First-principles data

Compound  Space group  Method  Remark  E_f [eV atom⁻¹]
B2 AuMg  Pm-3m  RPBE+D3  doubtful: it includes the strain energy of another functional's geometry  -0.85